[r2SCAN meta-GGA] NbAlN2 (space group P-3m1), (11-20) surface, 4.3 Å film: density of states N(E) averaged over approximately E_F ± 0.2 eV = 0.384 states/eV per atom
[MACE-MPA-0 (machine-learned potential)] C2SiTi (space group R3m), neutral C-on-Si antisite defect (C_Si), 28-atom supercell, elemental reference states: formation energy = 3.6 eV
[MACE-MPA-0 (machine-learned potential)] open-framework silicon (Si24) (space group Cmcm), neutral single vacancy (v_Si) (site 2 of 3), 60-atom supercell, elemental reference states: formation energy = 2.6 eV
[DFT (PBEsol)] CoIn2N2Ti5 (space group I4/mmm) (remark: not the ground state; doubtful: the cell and its end members may not have kept one structure): E_mix (ref. Ti3InN and Co3InN, both Pm-3m) = -6.762 meV atom⁻¹
[r2SCAN meta-GGA] Cd2HgSSe2(100) surface (space group Imm2), film thickness 4.3 Å (remark: doubtful: it includes the strain energy of another functional's geometry): γ_surf = 0.3 J/m^2
[DFT (PBEsol)] HfZrGeSiO8 (space group I-4), neutral Zr-on-Hf antisite, 48-atom cell: calculated maximum bandgap in the neighbourhood of the Fermi energy = 4.221 eV, calculated HOMO-LUMO gap = 4.221 eV
[PW91] molybdenum disulfide, Mo-site Fe (Fe_Mo) in a sheet, 14.3% Fe doping: net magnetic moment of the simulation cell (spin only) = 2 μB, maximum atom-resolved spin moment = 1.228 μB
[DFT (PBEsol)] iridium oxide, slab cut parallel to the (100) plane, thickness ≈ 11 Å, S substituted for the outermost O: density of states N(E) averaged over approximately E_F ± 0.2 eV = 0.607 states/eV per atom
[DFT (PBE)] C2NbSi (space group P3m1), C-site N (N_C) (site 1 of 6), 5.56% N doping: density of states N(E) averaged over approximately E_F ± 0.4 eV = 0.379 states/eV per atom
[DFT (PBEsol)] gallium selenide, neutral missing Ga atom (v_Ga) in a sheet, Se-rich environment, 36 atoms per supercell: formation energy = 1.0 eV
[r²SCAN+D3(BJ)] MoS4W (space group Cm): hole eff. mass (directional harmonic avg.) = 0.682 mₑ
[Stillinger-Weber (force field)] HgSe2Zn (space group P6_3mc): softest optical mode frequency at q = 0 (negative if unstable) = 31.12 cm⁻¹
[DFT (PBE)] GeO6Si2 (space group C2), O-site N (N_O) (site 3 of 3), 2.78% N doping: unit-cell edge length a = 8.813 Å, lattice constant b = 5.010 Å, c = 5.578 Å, average distance from the dopant site to its 2 nearest neighbors = 1.780 Å, ΔV/V (per-atom volumes) = 0.397 %
[DFT (PBE)] LiAg3 (space group Imm2): average volume per atom = 17 Å³/atom
[r²SCAN+rVV10] Se6TaTi2 (space group C2/m), nanosheet, 2-layer stack: cleaving energy = 0.4 J/m^2
[HSE06@PBE] WMoTe4 (space group Cm), sheet, 2 layers (remark: doubtful): electron affinity (EA) = 3.4 eV